DFT results

formula & space group & system & method & photoluminescence linewidth at room temperature for recombination of a valence-band hole with the defect in charge state 0 [eV] \\
\hline
CoP$_2$ & P2$_1$/c & O$_\text{P}$, atomic position 4e: 0.34, 0.63, 0.13 & r²SCAN with HSE06 band edges & 0.21 \\